| Formula | Space group | Functional | Volume by the RPA [Å³ per atom] |
|---|---|---|---|
| Ca3Ga(BO3)3 | R-3 | the RPA on the volume (on r²SCAN's orbitals) | 10.49 |
| Sc5SbS4 | Immm | the RPA on the volume (on r²SCAN's orbitals) | 19.08 |